At the r2SCAN+SOC level, the point defect C_S in Sc₄NS (C2/m, no. 12) (1-in-6 replacement) shows an average DOS within approximately ±0.4 eV of the Fermi level of 0.628 states/eV per atom.